DFT results

DFT (PBEsol) predicts that TaPt2Si3 in Pmc21 has a DOS near E<sub>F</sub> (about ±0.4 eV) of 0.300 states/eV per atom.

DFT (PBEsol) gives Hf1 O4 V1 in No. 119 (↑↓↑↓ spin stacking of (001) planes) (remark: doubtful) a DOS near E<sub>F</sub> (about ±0.4 eV) of 0.454 states/eV per atom.